{"formula": "NaCuVF7 (sodium copper vanadium fluoride)", "sg": "C2/c, monoclinic", "xc": "r²SCAN+U", "formation energy per atom [eV atom⁻¹]": -2.70}
{"formula": "CaCd3Zn4Al4As4S8", "sg": "R3m, rhombohedral", "xc": "DFT-r2SCAN", "formation energy per atom [eV atom⁻¹]": -0.87}
{"formula": "WNF", "sg": "Pnma, orthorhombic", "xc": "DFT-r2SCAN", "formation energy per atom [eV atom⁻¹]": -1.02}
{"formula": "In8As7P", "sg": "F-43m, cubic", "xc": "r²SCAN+rVV10", "formation energy per atom [eV atom⁻¹]": -0.36}
{"formula": "Ta2VO7 (tantalum vanadium oxide)", "sg": "Pnna, orthorhombic", "xc": "r²SCAN+U+rVV10", "formation energy per atom [eV atom⁻¹]": -2.91}
{"formula": "PdZrO3 (palladium zirconium oxide)", "sg": "P-1, triclinic", "xc": "DFT-r2SCAN", "formation energy per atom [eV atom⁻¹]": -2.42}
{"formula": "SrFeAsO", "sg": "Cmc21, orthorhombic", "xc": "DFT-r2SCAN", "formation energy per atom [eV atom⁻¹]": -1.48}
{"formula": "Ba3MoO5", "sg": "I4/mcm", "xc": "DFT-r2SCAN", "formation energy per atom [eV atom⁻¹]": -2.58}
{"formula": "W9C (tungsten carbide)", "sg": "Pmmn, orthorhombic", "xc": "DFT-r2SCAN", "formation energy per atom [eV atom⁻¹]": 0.08}
{"formula": "PtGaSi2", "sg": "Cmce", "xc": "DFT-r2SCAN", "formation energy per atom [eV atom⁻¹]": -0.23}
{"formula": "GeV2S5", "sg": "C2/m, monoclinic", "xc": "r²SCAN+rVV10", "formation energy per atom [eV atom⁻¹]": -0.78}
{"formula": "LaMoN3", "sg": "Ama2", "xc": "DFT-r2SCAN", "formation energy per atom [eV atom⁻¹]": -1.01}
{"formula": "Mn2Rh3O7(OH)", "sg": "P21/m", "xc": "DFT-r2SCAN", "formation energy per atom [eV atom⁻¹]": -1.33}
{"formula": "SrMgIn2O5 (strontium magnesium indium oxide)", "sg": "Pnnm, orthorhombic", "xc": "DFT-r2SCAN", "formation energy per atom [eV atom⁻¹]": -2.35}
{"formula": "indium monoiodide", "sg": "Cmcm, orthorhombic", "xc": "HSEsol", "formation energy per atom [eV atom⁻¹]": -0.49, "experiment": "formation enthalpy -116.3 kJ/mol (298 K)"}
{"formula": "Hf-Mo-Mn compound HfMo2Mn", "sg": "C2, monoclinic", "xc": "DFT-r2SCAN", "formation energy per atom [eV atom⁻¹]": -0.08}
{"formula": "BaY2Mg2C3 (barium yttrium magnesium carbide)", "sg": "Pm, monoclinic", "xc": "DFT-r2SCAN", "formation energy per atom [eV atom⁻¹]": -0.19}
{"formula": "Cu2Hg2O5 (copper mercury oxide)", "sg": "P-1, triclinic", "xc": "r²SCAN+rVV10", "formation energy per atom [eV atom⁻¹]": -0.49}
{"formula": "MnAl2VS5", "sg": "Pm", "xc": "DFT-r2SCAN", "formation energy per atom [eV atom⁻¹]": -1.22}
{"formula": "SrPtF6 (strontium platinum fluoride)", "sg": "R-3m, rhombohedral", "xc": "DFT-r2SCAN", "formation energy per atom [eV atom⁻¹]": -2.62}
{"formula": "Ca4As6O19", "sg": "I23", "xc": "DFT-r2SCAN", "formation energy per atom [eV atom⁻¹]": -1.97}
{"formula": "Au2HfO5 (gold hafnium oxide)", "sg": "Pmn21, orthorhombic", "xc": "DFT-r2SCAN", "formation energy per atom [eV atom⁻¹]": -1.48}
{"formula": "AlSi3 (aluminum silicide)", "sg": "I-42d, tetragonal", "xc": "DFT-r2SCAN", "formation energy per atom [eV atom⁻¹]": 0.24}
{"formula": "Ac4NiMn3O12 (actinium nickel manganese oxide)", "sg": "I41/a, tetragonal", "xc": "r²SCAN+U", "formation energy per atom [eV atom⁻¹]": -2.93}